Calculated properties

When the (101) L10 VPt surface (6.6 Å thick film) is calculated with hybrid DFT (HSE06), the work function is 5.0 eV.

When arsenic replacing selenium (site 1 of 2) in SrCa5Se6 (C2/m, monoclinic) (substituted fraction x = 1/18) is calculated with hybrid DFT (HSE06), the substitution energy is 3.2 eV.

When the (010) ordered Mg0.5Cd0.5S surface (Pmmn, orthorhombic) (10.6 Å thick film) is calculated with WC (remark: doubtful: it includes the strain energy of another functional's geometry), the surface energy is 0.5 J/m².

We ran DFT (r2SCAN) on antimony replacing sulfur (next to 3 Cd and 1 Hg) in Cd5HgS2Se4 (P3, trigonal) (Sb doping level: 16.7%) and found that its net spin moment of the cell is 1 μB and its largest spin moment on one atom is 0.234 μB.